First-principles data

compound & symmetry & theory & real part of the dielectric function at 633 nm & absorptive part ε2 of the complex permittivity for 633 nm light \\
\hline
Rh₂Zn₂B & P4/mbm & r2SCAN & 11 & 11 \\
PdUSe₃ & Pnma & r2SCAN & 10 & 14 \\
Nb₅RhIr₄ & P4/mmm & r2SCAN & 13 & 27 \\
BaAg₂Au₃ & Cmcm & r2SCAN & -7.0 & 18 \\